Sc2Zn2Sn in P4/mbm, neutral Sc-on-Zn antisite, 30-atom cell; r²SCAN; mean outward shift of the defect site's first shell of neighbours: 0.100 Å; largest shift of a host atom: 0.242 Å
Pb₂Sn₄Se₅Te in P3m1, neutral lead antisite on the selenium site (Pb_{Se}) (site 2 of 5), 36-atom cell; r²SCAN; mean outward shift of the defect site's first shell of neighbours: 0.058 Å; largest shift of a host atom: 0.329 Å
rubidium iron sulfide Rb₄Fe₂S₅ in P-1, neutral iron vacancy defect (Vac_{Fe}) (site 2 of 2), 44-atom cell; GGA-PBEsol (remark: not the ground state); mean outward shift of the defect site's first shell of neighbours: -0.038 Å; largest shift of a host atom: 1.105 Å
Sn₅Ge₂Si₅ in P1, neutral germanium antisite on the tin site (Ge_{Sn}) (site 2 of 5), 24-atom cell; r²SCAN; mean outward shift of the defect site's first shell of neighbours: -0.113 Å; largest shift of a host atom: 0.136 Å
TiMo₆Co intermetallic in C2/m, neutral cobalt antisite on the molybdenum site (Co_{Mo}) (next to 2 Co, 10 Mo and 2 Ti), 24-atom cell; r²SCAN; mean outward shift of the defect site's first shell of neighbours: -0.019 Å; largest shift of a host atom: 0.054 Å
MnRh₂Ga₄ intermetallic in P4/mmm, neutral rhodium antisite on the gallium site (Rh_{Ga}), 28-atom cell; r²SCAN; mean outward shift of the defect site's first shell of neighbours: 0.015 Å; largest shift of a host atom: 0.145 Å
zirconium titanium cobalt selenide Zr₃Ti₃CoSe₂ in P31m, neutral selenium vacancy defect (Vac_{Se}), 27-atom cell; r²SCAN; mean outward shift of the defect site's first shell of neighbours: -0.009 Å; largest shift of a host atom: 0.099 Å
tantalum nickel phosphide Ta₅Ni₄P₄ in P-1, neutral tantalum vacancy defect (Vac_{Ta}) (11-fold site), 26-atom cell; r²SCAN; mean outward shift of the defect site's first shell of neighbours: -0.026 Å; largest shift of a host atom: 0.103 Å
CaScAsO in Pmma, neutral arsenic antisite on the calcium site (As_{Ca}), 32-atom cell; r²SCAN; mean outward shift of the defect site's first shell of neighbours: 0.037 Å; largest shift of a host atom: 0.163 Å
indium gallium phosphide In₆GaP₇ in P1, neutral gallium antisite on the indium site (Ga_{In}) (site 3 of 3), 28-atom cell; r²SCAN; mean outward shift of the defect site's first shell of neighbours: -0.144 Å; largest shift of a host atom: 0.149 Å
MgRh₆SiAs₃ in P-6m2, neutral silicon antisite on the arsenic site (Si_{As}), 33-atom cell; r²SCAN; mean outward shift of the defect site's first shell of neighbours: -0.043 Å; largest shift of a host atom: 0.137 Å
In₂Ga₂PSb₃ in Amm2, neutral antimony antisite on the phosphorus site (Sb_{P}), 32-atom cell; r²SCAN; mean outward shift of the defect site's first shell of neighbours: 0.199 Å; largest shift of a host atom: 0.212 Å